Calculated properties

gaseous SiMe2(OH)2 was studied in PBE0-D3(BJ), where its dipole moment equals 0.26 D, its ε_HOMO equals -8.27 eV, its calculated HOMO–LUMO gap equals 7.91 eV, its ZPE equals 269.3 kJ/mol, its standard entropy S° at 298 K equals 358 J/(mol K) and its harmonic wavenumber of the strongest infrared band equals 901 1/cm.
Within PBE0-D3(BJ), gaseous HfBr3 is found to have an electric dipole moment of 0.01 D, an ε_HOMO of -6.07 eV, a calculated HOMO-LUMO gap of 3.65 eV, a zero-point energy of 5.6 kJ/mol and a standard entropy S° at 298 K of 375 J/(mol K).
Within rev-vdW-DF2, gaseous Al(PEt3)Cl3 (from the crystal with space group P21/c, 4 formula units per primitive cell, hypothetical packing copied from the Ga analogue) is found to have a dipole moment of 7.80 D, a mean Al–Cl bond distance of 2.134 angstrom and a mean Al–P bond distance of 2.421 angstrom.
Within ωB97M-V without VV10//ωB97X-D3(BJ), gaseous MoO2(NH2)2 (name: diamidodioxomolybdenum) is found to have a dipole moment of 3.83 D.
gaseous NbCl5(OH2) was studied in PBE0-D3(BJ), where its dipole moment equals 2.86 D, its ε_HOMO equals -8.58 eV, its calculated HOMO–LUMO gap equals 4.58 eV, its ZPE equals 84.3 kJ/mol, its standard entropy S° at 298 K equals 455 J/(mol K) and its harmonic wavenumber of the strongest infrared band equals 390 1/cm.
Within scalar-relativistic r2SCAN, an isolated pair of neutral Xe and Hg atoms (lowest electronic state found, positive if the Hg end is positive) is found to have a dipole moment at R = 2.6 Å of -2.11 D, a dipole moment at R = 2.8 Å of -1.61 D, a dipole moment at R = 3 Å of -1.18 D, a dipole moment at R = 3.25 Å of -0.77 D, a dipole moment at R = 3.5 Å of -0.48 D and a dipole moment at R = 3.75 Å of -0.29 D.
Within PBE0-D3(BJ), gaseous HfCp(NMe2)3 is found to have a dipole moment of 0.19 D, an ε_HOMO of -5.57 eV, a calculated HOMO–LUMO gap of 5.29 eV, a ZPE of 862.3 kJ/mol, a standard entropy S° at 298 K of 610 J/(mol K) and a harmonic wavenumber of the strongest infrared band of 2964 1/cm.
gaseous La(mmp)3 (mmp: 1-methoxy-2-methyl-2-propoxo) was studied in PBE0-D3(BJ), where its dipole moment equals 2.44 D, its ε_HOMO equals -6.21 eV, its calculated HOMO–LUMO gap equals 5.87 eV, its ZPE equals 1245.9 kJ/mol, its standard entropy S° at 298 K equals 791 J/(mol K) and its harmonic wavenumber of the strongest infrared band equals 1010 1/cm.
a single gas-phase pair of neutral O and Ar atoms (lowest electronic state found, positive if the Ar end is positive) was studied in scalar-relativistic r2SCAN, where its dipole moment at R = 0.1 Å equals 3.01 D, its dipole moment at R = 0.125 Å equals 2.55 D, its dipole moment at R = 0.15 Å equals 2.12 D, its dipole moment at R = 0.2 Å equals 1.56 D, its dipole moment at R = 0.25 Å equals 1.27 D and its dipole moment at R = 0.3 Å equals 1.05 D.
gaseous Si(CH3)3(NHNH2) was studied in ωB97X-D3(BJ), where its dipole moment equals 1.66 D.
a single gas-phase pair of neutral Fe and Ag atoms (lowest electronic state found, positive if the Ag end is positive) was studied in scalar-relativistic r2SCAN, where its dipole moment at R = 0.7 Å equals 0.38 D, its dipole moment at R = 0.8 Å equals 0.56 D, its dipole moment at R = 0.9 Å equals 0.77 D, its dipole moment at R = 1 Å equals 1.12 D, its dipole moment at R = 1.1 Å equals 1.56 D and its dipole moment at R = 1.2 Å equals 0.48 D.
Within ωB97M-V without VV10//ωB97X-D3(BJ), gaseous CHCl2I (name: dichloroiodomethane) is found to have a dipole moment of 0.94 D.
Within ωB97M-V without VV10//ωB97X-D3(BJ), gaseous CMe2 (name: dimethylcarbon) (remark: a ground state's spin is unsure) is found to have a dipole moment of 2.13 D.
Within scalar-relativistic r2SCAN, an isolated pair of neutral Al and In atoms (lowest electronic state found, positive if the In end is positive) is found to have a dipole moment at R = 1.1 Å of -0.31 D, a dipole moment at R = 1.2 Å of -0.24 D, a dipole moment at R = 1.3 Å of -0.17 D, a dipole moment at R = 1.4 Å of -0.10 D, a dipole moment at R = 1.5 Å of -0.03 D and a dipole moment at R = 1.6 Å of 0.02 D.
Within ωB97M-V without VV10//ωB97X-D3(BJ), gaseous InCl3(CO) (name: carbonyltrichloroindium) is found to have a dipole moment of 2.54 D.
gaseous NClBr2 (name: dibromochloroamine) was studied in ωB97M-V without VV10//ωB97X-D3(BJ), where its dipole moment equals 0.61 D and its electronic contribution to the mean static polarizability equals 10.5 Å3.